Computed values

| Compound | Space group | Method | Remark | Formation energy from the elements [eV/atom] |
|---|---|---|---|---|
| Be3Mn4Si3O12Se | P-43n | HSE06 | not the ground state | -2.6 |
| Hf3GaN | No. 63 | PBEsol | - | -1.1 |
| Al4PN3 | No. 221 | r2SCAN | doubtful | -0.7 |
| Ag2Ga2GeO6 | C2/m | r2SCAN | - | -1.5 |
| YSc2Ti3Pt3 | Amm2 | r2SCAN | - | -0.9 |
| Sc2TiNi3 | No. 194 | PBEsol | - | -0.5 |
| Hf2MoPtSi2 | Pmn21 | r²SCAN+rVV10 | - | -0.9 |
| Ba2HfSe4 | No. 139 | r²SCAN+D3(BJ) | - | -2.0 |
| Ba2ZnIn | No. 225 | PBEsol | - | -0.3 |
| ordered Ba0.5Sr1.5NiH4 | No. 38 | PBEsol | - | -0.4 |
| Cs4TeSeO8 | No. 65 | PBEsol | - | -1.2 |
| Au6MgCu7 | Amm2 | optB88-vdW | doubtful: it includes the strain energy of another functional's geometry | -0.1 |
| ordered Hf0.75Zr0.25O2 | No. 121 | MACE-MPA-0 (machine-learned potential) | - | -3.6 |
| La4NP2Bi | No. 63 | r2SCAN | doubtful: it includes the strain energy of another functional's geometry | -1.6 |
| ordered SrPdSi1.5Ge1.5 | No. 5 | r2SCAN | - | -0.5 |
| In2Ga2Al2AsSb5 | No. 1 | PBEsol | - | -0.1 |
| HfSeTe | No. 8 | vdW-DF-cx | doubtful: it includes the strain energy of another functional's geometry | -1.1 |
| Al5As2Sb3 | R3m | LDA | doubtful: it includes the strain energy of another functional's geometry | -0.3 |
| SnGe4Si | Cm | r2SCAN | - | 0.0 |
| ordered Ag2CdSi0.5Ge0.5S4 | No. 6 | rSCAN | doubtful: it includes the strain energy of another functional's geometry | -0.5 |
| ordered Ti2Mo0.5W0.5Cr3 | No. 139 | vdW-DF-cx | doubtful: it includes the strain energy of another functional's geometry | 0.0 |
| Zr5Mo | No. 123 | r²SCAN+SOC | - | 0.1 |
| RuNiSi | P3m1 | MACE-MPA-0 (machine-learned potential) | - | -0.4 |
| Hf4Ti4C5 | No. 160 | r²SCAN+SOC | - | -0.9 |
| KNi2TeSe | No. 63 | HSE06 | - | -0.5 |
| TiNb4 | No. 12 | HSE06 | doubtful: it includes the strain energy of another functional's geometry | 0.0 |
| ordered Ba0.5Sr0.5InI3 | No. 146 | SevenNet-l3i5 (machine-learned potential) | - | -1.3 |
| WNi2Co | No. 40 | PBEsol | - | -0.1 |
| Ag4Zn2Ga5 | C2/m | r²SCAN+SOC | doubtful: it includes the strain energy of another functional's geometry | 0.0 |
| ordered Ga0.75Al0.125In0.125As0.75Sb0.25 | No. 6 | PBEsol | - | -0.2 |
| Mo2IrCo | No. 123 | PBEsol | - | -0.1 |
| LaScCu2Ni2 | P-3m1 | vdW-DF-cx | doubtful: it includes the strain energy of another functional's geometry | -0.2 |